First-principles data

GGA-PBEsol predicts that Na2TlBiI4Br2 (space group P1) (remark: doubtful) has an electron effective mass m* of 0.60 m0. r2SCAN meta-GGA gives Sc<sub>3</sub>AlO<sub>6</sub> (space group R-3) an electron effective mass m* of 2.82 m0. r2SCAN meta-GGA gives CaPbF<sub>6</sub> (space group R-3) an electron effective mass m* of 1.04 m0. HSE03+SOC gives In2Ga2PSbAs2 (space group Pm) (remark: doubtful: the gap is so narrow that the bands may be inverted) an electron effective mass m* of 0.03 m0. r2SCAN meta-GGA gives Cd4HgSSeTe3 (space group Cm) an electron effective mass m* of 0.07 m0. TASK predicts that Cd<sub>4</sub>PbSTe<sub>4</sub> (space group R3m) has an electron effective mass m* of 0.32 m0. SG4 predicts that AgZn<sub>2</sub>GaTe<sub>4</sub> (space group I-42m) has an electron effective mass m* of 0.07 m0. r2SCAN+SOC predicts that Rb<sub>2</sub>PdF<sub>3</sub>Br (space group Amm2) (remark: doubtful) has an electron effective mass m* of 1.57 m0. r2SCAN meta-GGA predicts that ordered ZnSe<sub>0.5</sub>Te<sub>0.5</sub> (space group Pmc2<sub>1</sub>) has an electron effective mass m* of 0.13 m0. HSE06 hybrid DFT gives Mg<sub>3</sub>Zn<sub>4</sub>S<sub>7</sub> (space group R3m) an electron effective mass m* of 0.23 m0. optPBE-vdW gives Hf<sub>2</sub>TiS<sub>3</sub>Se<sub>3</sub> (space group P3m1) (remark: doubtful: the gap is so narrow that the bands may be inverted) an electron effective mass m* of 1.02 m0. LAK predicts that Ag2In2SeTe3 (space group C2) has an electron effective mass m* of 0.09 m0. r2SCAN+D3(BJ)-ATM predicts that IrPTe (space group P2<sub>1</sub>3) has an electron effective mass m* of 0.63 m0. HSE06 hybrid DFT gives PbCdSTe (space group R3m) an electron effective mass m* of 0.18 m0. rev-vdW-DF2 predicts that Ba<sub>4</sub>Si<sub>2</sub>Se<sub>7</sub>S (space group Pm) (remark: doubtful) has an electron effective mass m* of 0.46 m0. HISS+SOC predicts that KAuBr<sub>2</sub> (space group P6<sub>3</sub>/mmc) has an electron effective mass m* of 0.54 m0. GLLB-SC predicts that YWN<sub>3</sub> (space group Pm) has an electron effective mass m* of 0.45 m0. r2SCAN+D4 gives NaSrAlH<sub>6</sub> (space group F-43m) an electron effective mass m* of 0.53 m0. DFT-LDA gives Be<sub>2</sub>TeO (space group Cm) (remark: doubtful) an electron effective mass m* of 0.91 m0. r2SCAN meta-GGA predicts that Sr<sub>3</sub>Al<sub>2</sub>As<sub>4</sub> (space group C2/m) (remark: doubtful: the gap is so narrow that the bands may be inverted) has an electron effective mass m* of 0.31 m0. HLE16 predicts that PbMg3Zn2Se6 (space group Cm) has an electron effective mass m* of 1.77 m0. r2SCAN meta-GGA predicts that Mg2WO5 (space group Cmcm) has an electron effective mass m* of 1.33 m0. PBEsol+U predicts that CuAuAl<sub>2</sub>S<sub>4</sub> (space group I-4) has an electron effective mass m* of 0.19 m0. r2SCAN meta-GGA predicts that AlYO<sub>3</sub> (space group R-3) has an electron effective mass m* of 2.07 m0.